First-principles data

Compound & Symmetry & Case & Functional & Remark & Result \\
\hline
Nb$_{2}$CN & R-3m & Ti$_{Nb}$, 7.14% Ti & r2SCAN+SOC & - & mean density of states in a window of roughly ±0.4 eV centred on E$_{F}$ 0.309 states/eV per atom \\
willemite-II silicon nitride & I-43d & V$_{Si}^{×}$, 28-atom cell & PBE & - & net spin magnetic moment per cell 4 Bohr magnetons; maximum atom-resolved spin moment 0.415 Bohr magnetons \\
FeB-type NiY & Pnma & (001) face, 10.8 Å film & PBE & - & work function Φ 3.1 eV \\
Fe$_{2}$As (diiron arsenide) & P4/nmm & (100) face, 8.9 Å film & PBEsol & - & total magnetic moment per atom 1.3 μB per atom \\
BaLi$_{4}$N$_{2}$ & I4$_{1}$/amd & (110) face, 4.1 Å film & PBE & doubtful: the gap is so narrow that the bands may be crossed or inverted & calculated VBM–CBM gap 0.1 eV \\
B2 nickel monoaluminide & Pm-3m & (110) face, 6.1 Å film & PW91 & - & mean density of states in a window of roughly ±0.2 eV centred on E$_{F}$ 0.477 states/eV per atom \\
AgCa & Cmcm & (010) face, 17.1 Å film & LDA & - & work function Φ 1.9 eV \\
HfSiO4 & F-43m & (110) surface, 11.7 Å film & PBEsol & - & γ$_{surf}$ 1.6 J/m² \\
CsICl$_{2}$ (cesium dichloroiodide) & R-3m & Te$_{I}$, 1 in 8 & PBEsol & - & substitution energy 1.2 eV \\
geikielite (magnesium titanate) & R-3 & (0001) face, 13.9 Å film & PBEsol & - & CBM depth below vacuum 2.3 eV \\
InAlBN3 & Cm & neutral Al-on-In antisite (site 2 of 2), 36-atom cell & PBEsol & - & mean outward NN displacement Δr around the defect -0.190 Å; maximum host-atom displacement 0.242 Å \\
AlInSb$_{2}$ & P3m1 & (11-20) face, 6.7 Å film & HSE06@PBE & - & valence band maximum below the vacuum level 5.2 eV \\